| formula | space group | system | functional | remark | result |
|---|---|---|---|---|---|
| tetragonal NbZn2Al intermetallic | #123 | - | OFR2 | - | D(E) averaged from about 0.2 eV below to about 0.2 eV above E_F 0.227 states/eV per atom; average v_F 6.752 10⁵ m/s |
| rhombohedral silver arsenide (AgAs3) | #166 | - | r2SCAN | - | D(E) averaged from about 0.2 eV below to about 0.2 eV above E_F 0.470 states/eV per atom; average v_F 8.995 10⁵ m/s |
| hexagonal Zr5Zn intermetallic | #189 | under +1.5% shear between [1-100] and [11-20] | r2SCAN+rVV10 | - | D(E) averaged from about 0.2 eV below to about 0.2 eV above E_F 0.848 states/eV per atom |
| tetragonal hafnium telluride (Hf3Te2) | #139 | under biaxial strain of -0.75% in the (001) plane | rVV10 | - | D(E) averaged from about 0.2 eV below to about 0.2 eV above E_F 0.545 states/eV per atom; E(ε) − E(0) 1.901 meV atom⁻¹; mean in-plane stress (negative in compression) -1.552 GPa |
| tetragonal SnGe7C2 | #119 | under biaxial strain of -1% in the (100) plane | LDA | doubtful | D(E) averaged from about 0.2 eV below to about 0.2 eV above E_F 0.163 states/eV per atom |
| orthorhombic hafnium molybdenum nitride (HfMo2N) | #65 | cell parameters taken from HfTi2N | BLYP | - | D(E) averaged from about 0.2 eV below to about 0.2 eV above E_F 0.867 states/eV per atom; average v_F 3.105 10⁵ m/s |
| tetragonal scandium tantalum niobium germanide (Sc2TaNbGe2) | #115 | - | rev-vdW-DF2 | - | D(E) averaged from about 0.2 eV below to about 0.2 eV above E_F 0.962 states/eV per atom |
| tetragonal HfPtPdCu intermetallic | #119 | - | MVS | - | D(E) averaged from about 0.2 eV below to about 0.2 eV above E_F 0.349 states/eV per atom; average v_F 5.773 10⁵ m/s |
| tetragonal La2PdZnAs2O2 | #115 | - | HSE06 | - | D(E) averaged from about 0.2 eV below to about 0.2 eV above E_F 0.335 states/eV per atom |
| α-Hf | - | under biaxial strain of -1% in the (10-10) plane | HSE06 | - | D(E) averaged from about 0.2 eV below to about 0.2 eV above E_F 0.498 states/eV per atom; average v_F 5.539 10⁵ m/s; E(ε) − E(0) 2.813 meV atom⁻¹; mean in-plane stress (negative in compression) -1.994 GPa |
| tetragonal BaPd2Ag4 intermetallic | #139 | - | HSE06 | - | D(E) averaged from about 0.2 eV below to about 0.2 eV above E_F 0.228 states/eV per atom; Hill-averaged shear modulus G_H 24.44 GPa; Young's modulus E in the Hill approximation 66.00 GPa; C11 98.51 GPa; C12 80.66 GPa; C13 42.25 GPa |
| tetragonal Y2AsO2 | #139 | - | WC | - | D(E) averaged from about 0.2 eV below to about 0.2 eV above E_F 0.159 states/eV per atom |
| LaRh2Si2C | I4/mmm | on the lattice of LaRh2Si2N | r2SCAN | - | D(E) averaged from about 0.2 eV below to about 0.2 eV above E_F 0.404 states/eV per atom |
| monoclinic Pd4AuSn intermetallic | #12 | uniaxially strained by +1.5% along [001] | rev-vdW-DF2 | - | D(E) averaged from about 0.2 eV below to about 0.2 eV above E_F 0.417 states/eV per atom; E(ε) − E(0) 1.046 meV atom⁻¹; uniaxial tensile stress (negative in compression) 1.343 GPa |
| tetragonal SrMgAg intermetallic | #129 | - | HSE06 | - | D(E) averaged from about 0.2 eV below to about 0.2 eV above E_F 0.656 states/eV per atom |
| hexagonal Nb2BSb | #194 | - | r2SCAN+SOC | - | D(E) averaged from about 0.2 eV below to about 0.2 eV above E_F 0.332 states/eV per atom |